We ran PW91 on diamond cubic Si (space group Fd-3m) and found that its highest Γ-point phonon frequency of the simulation cell is 503.5 cm-1.